DFT results

## TaAg3 (Pm-3m)
WC results
density of states within about 0.2 eV of the Fermi level: 1.830 states/eV per atom
mean Fermi velocity: 2.190 10⁵ m/s

## Nb4Ir4Ga2BiSb (I-4)
DFT-HSE06 results
lattice constant a: 6.113 Å
lattice constant c: 12.21 Å
density: 11.73 g/cm³
mean distance to the nearest neighbour: 2.590 Å
shortest distance from Nb to its first shell of neighbours: 2.548 Å
longest distance from Nb to its first shell of neighbours: 3.128 Å

## CsGaCl3 (Pm-3m), initialized in the P1 phase
WC results
density of states within about 0.2 eV of the Fermi level: 0.178 states/eV per atom
energy relative to the Pm-3m structure: 0.00 meV/atom

## Cu3Ag (I4/mmm)
DFT-r2SCAN results
density of states within about 0.2 eV of the Fermi level: 0.279 states/eV per atom
mean Fermi velocity: 11.38 10⁵ m/s

## Cr3Co (Pm-3n)
mBEEF results
remark: doubtful: it includes the strain energy of another functional's geometry
energy of formation: 0.30 eV/atom

## zinc-blende MoN
SevenNet-0 (machine-learned potential) results
energy relative to the P63/mmc structure: 272.9 meV/atom

## Pb2YNbO6 (C2/m)
mBJ results
hole mass (harmonic mean over directions): 0.887 m_e

## ordered MoS1.5Te0.5, freestanding sheet
DFT-HSE06 results
computed smallest direct gap: 2.027 eV